DFT results

reaction AlH2(N(CH3)3)* → AlH2* + N(CH3)3* on Al/Cu-terminated θ-CuAl2(101)
functional: optB88-vdW//rev-vdW-DF2
remark: this method puts whole depositions too far uphill
reaction energy E<sub>rxn</sub>, non-interacting separate adsorbates: 0.11 eV

H-covered diamond(001)-2×1, reaction Cl(g) + H* → HCl(g) (abstraction by a radical) at a surface C atom, 1.01 nm² cell
functional: HSE06-D3(BJ)//r2SCAN+rVV10 with a ωB97M-V cluster correction
remark: not checked against measurements
net reaction energy including product desorption, from separated reactants to separated products: 0.19 eV